We ran r²SCAN molecular dynamics on the recoil ejection of F from the surface of rearranged form of amorphous SiO2 with F (8.741 eV F recoil perpendicular to and away from the surface, outermost site, 1 F–Si surface bond, cell area 1.45 nm², 0 K, one run) (remark: a learned potential made the glass) and found that its maximum restoring force F_max on F is 4.90 eV/Å, its displacement of F along the outward surface normal at the maximum restoring force is 0.62 angstrom, its polar ejection angle θ as the F clears the surface is 31 deg, its lateral translational energy of F upon detachment from the surface is 0.28 eV, its E_kin of the slab at the instant the ejected F clears the surface is 0.43 eV and its Δr_max of the slab atoms as the ejected F comes clear is 0.51 angstrom.